Calculated properties

Ca3Cu2O5 (Immm), neutral copper vacancy, calculated in a cell of 50 atoms
functional: PBEsol
density of states within about 0.4 eV of the Fermi level: 0.175 states/eV per atom

ScGa3Al3N7 (Cm), germanium on the aluminum site (site 2 of 3), on 1 of 9 sublattice sites
functional: r2SCAN
calculated widest gap near the Fermi level: 3.034 eV
calculated gap between filled and empty levels: 0.000 eV

ScAg4 (I4/m)
functional: HSE03
density of states within about 0.2 eV of the Fermi level: 0.315 states/eV per atom

MgHf3N (Cmcm)
functional: PET-OMAD-S (machine-learned potential)
volume: 17.5 Å³/atom

La2AuSi2 (C2/m)
functional: r2SCAN-L
density of states within about 0.4 eV of the Fermi level: 0.671 states/eV per atom

MoRu4Al3 (I4/mmm), iridium on the ruthenium site, on 1 of 16 sublattice sites
functional: SG4
remark: doubtful
density of states within about 0.4 eV of the Fermi level: 0.415 states/eV per atom

HfZrPtTe6 (P3m1), neutral Zr vacancy, 36-atom cell, from the pure elements
functional: rVV10
formation energy: 3.89 eV

FeSn2 (Fmmm), cadmium on the tin site (site 2 of 2), on 1 of 24 sublattice sites
functional: PBEsol
substitution energy: 0.47 eV

Sc2RuCo (Fm-3m), (110) surface, 8.8 Å film
functional: WC
remark: doubtful: it includes the strain energy of another functional's geometry
surface energy: 2.09 J/m2

GeSSe (Pccm)
functional: rVV10
calculated band gap: 0.63 eV

BaSI(010) surface (C2/m), 9.5 Å thick layer
functional: WC
calculated band gap: 1.54 eV

A15 Mo3Si (Pm-3n), Sr substituting for Mo, 1 in 24
functional: r2SCAN+D3(BJ)-ATM+SOC
substitution energy: 5.18 eV

CdZn3S3Te (Cm), neutral tellurium self-interstitial, 32-atom supercell, referenced to the pure elements
functional: MS0
remark: doubtful: it includes the strain energy of another functional's geometry
formation energy: 2.24 eV

CaRhBi(100) surface (Pnma), 14.6 Å thick layer
functional: r2SCAN+SOC
density of states within about 0.2 eV of the Fermi level: 0.533 states/eV per atom

EuGe2-type BaSi2, neutral interstitial hydrogen atom, Ba-rich limit, 27-atom supercell
functional: OFR2
remark: doubtful: it includes the strain energy of another functional's geometry
formation energy: -0.07 eV

Sc2HfZr4Ti (P4/mmm), neutral interstitial helium atom, calculated in a cell of 32 atoms
functional: r2SCAN
largest shift of a host atom: 0.250 Å

CaAg4Al6 (P-6m2)
functional: r2SCAN
lattice constant a: 7.443 Å
lattice constant c: 4.198 Å

ZrSi3S8 (P-3m1)
functional: r2SCAN+rVV10
volume: 19.5 Å³/atom

RhPt (I41/amd), (110) surface, 5.4 Å film
functional: HSE06
remark: doubtful: it includes the strain energy of another functional's geometry
surface energy: 2.45 J/m2

RbTbS2 (R-3m)
functional: PBEsol
largest spin moment on one atom: 5.865 μB

D019 WCo3 (P6_3/mmc), tin on the tungsten site, on 1 of 6 sublattice sites
functional: PBEsol
lattice constant a: 5.063 Å
lattice constant c: 4.066 Å
mean distance from the doped site to its 12 nearest neighbours: 2.575 Å
change in volume per atom: 1.224 %

FeOs2RuAl8 (Pm)
functional: HSE06
density of states within about 0.4 eV of the Fermi level: 0.209 states/eV per atom
spin polarisation near the Fermi level: 4.35 %
largest spin moment on one atom: 2.311 μB

PbSe2 (I4/mcm)
functional: r2SCAN+rVV10
volume: 26.8 Å³/atom

Cd2SnSiP4(100) surface (I-4), 5.8 Å thick layer
functional: LDA
electron affinity: 4.11 eV

TiPd2 (I4/mmm), germanium on the palladium site, on 1 of 18 sublattice sites
functional: HISS
density of states within about 0.4 eV of the Fermi level: 0.316 states/eV per atom

Pd2Au5Ag (Pbam), neutral palladium vacancy, calculated in a cell of 32 atoms
functional: HSE06
density of states within about 0.4 eV of the Fermi level: 0.234 states/eV per atom

gamma-MoC (P-6m2), strontium on the molybdenum site, on 1 of 18 sublattice sites
functional: PBEsol
lattice constant a: 2.925 Å
lattice constant c: 2.825 Å
mean distance from the doped site to its 6 nearest neighbours: 2.395 Å
change in volume per atom: 3.060 %

chalcopyrite AgInTe2, phosphorus on the silver site, P doping level: 12.5%
functional: r2SCAN
lattice constant c: 12.75 Å
mean distance from the doped site to its 4 nearest neighbours: 2.958 Å
change in volume per atom: 0.066 %

Fe2Co2Pd (I4/mmm)
functional: PBEsol
formation energy: 0.03 eV/atom

GaAl4P4As (Cm), neutral aluminum-on-phosphorus antisite (site 2 of 4), calculated in a cell of 30 atoms
functional: r2SCAN
net spin moment of the cell: 1.997 μB
largest spin moment on one atom: 0.179 μB

Ta6Nb5(001) surface (C2/m), 18.5 Å thick layer
functional: r2SCAN
density of states within about 0.2 eV of the Fermi level: 1.291 states/eV per atom

tetragonal rutile SnO2, lithium on the tin site, on 1 of 8 sublattice sites
functional: PBEsol+SOC
largest orbital moment on one atom, in size: 0.005 μB